DFT results

According to PBE+D3(BJ), 1T-SnSe2 in P-3m1 (+1.5% uniaxial strain along [11-20]) has a lattice parameter a of 3.847 angstrom, a cell length c of 5.965 angstrom, a D_calc of 5.955 g/cc, an average distance from each atom to its closest neighbor of 2.725 angstrom, a shortest center-to-vertex distance in the Sn coordination polyhedron of 2.725 angstrom and a maximum first-shell bond length around tin of 2.744 angstrom. In experiments on unstrained SnSe2 (P-3m1), a = 3.81, c = 6.14 Å (single crystal). In experiments on unstrained SnSe2 (trigonal, P-3m1), the density is 6.01 g/cm³.
According to rVV10, NbBiPb2O6 in Pmm2 has a lattice parameter a of 3.983 angstrom, a lattice constant b of 8.018 angstrom, a cell length c of 5.437 angstrom, a D_calc of 7.768 g/cc and an average distance from each atom to its closest neighbor of 2.105 angstrom.
At the PBE level, AlIn6As4Sb3 in R3m (+1% biaxial strain in the (0001) plane) shows a lattice parameter a of 4.518 angstrom, a cell length c of 76.27 angstrom, a D_calc of 5.102 g/cc, an average distance from each atom to its closest neighbor of 2.703 angstrom, a shortest center-to-vertex distance in the As coordination polyhedron of 2.673 angstrom and a maximum first-shell bond length around arsenic of 2.737 angstrom.
At the PBEsol level, GePb3C3Sn in Pm shows a lattice parameter a of 6.811 angstrom, a lattice constant b of 3.768 angstrom, a cell length c of 6.844 angstrom, a D_calc of 8.509 g/cc, an average distance from each atom to its closest neighbor of 2.305 angstrom and a lattice angle β of the conventional cell of 109.4 °.